First-principles data

compound & functional & remark & result \\
\hline
I-42d CuAlSe2(110) on F-43m ZnS(110) & r²SCAN+rVV10 & - & ideal work of adhesion 1.25 J/m2; shortest cross-interface distance d_min 2.23 angstrom; potential step due to the interface dipole 0.21 eV \\
I-42d AgAlTe2(103) on C2/m Ga2O3(100) & r²SCAN+rVV10 & - & ideal work of separation (W_sep) 0.39 J/m2; shortest film–substrate distance 1.83 angstrom; interfacial dipole shift 0.66 eV \\
P-3m1 SnSe2(0001) on P63mc ZnO(0001)A & r²SCAN+rVV10 & - & ideal work of separation (W_sep) 0.47 J/m2; shortest film–substrate distance 2.82 angstrom; interfacial dipole shift 0.13 eV \\
rhombohedral Sb2Te2Se (0001) with a rhombohedral MgTiO3 (0001) overlayer & r²SCAN+rVV10 & - & ideal work of separation (W_sep) 0.41 J/m2; shortest film–substrate distance 3.05 angstrom; interfacial dipole shift -0.15 eV \\
orthorhombic Ag2O3 (110) with a monoclinic XeF3 (10-1) overlayer & r²SCAN+rVV10 & - & ideal work of separation (W_sep) 0.39 J/m2; shortest film–substrate distance 2.23 angstrom; interfacial dipole shift 0.87 eV \\
cubic TaC (100) with a tetragonal TaMoN (001) overlayer & r²SCAN+rVV10 & - & ideal work of separation (W_sep) 3.81 J/m2; shortest film–substrate distance 2.20 angstrom; V_CPD -0.78 eV \\
hexagonal WS2 (0001) with a CsCl-type SmRh (111) overlayer & r²SCAN+rVV10 & this method failed a lab check: work of separation & ideal work of separation (W_sep) 1.19 J/m2 \\
cubic CdTe (100) with an orthorhombic V3B4 (110) overlayer & r²SCAN+rVV10 & this method failed a lab check: work of separation & ideal work of separation (W_sep) 1.24 J/m2 \\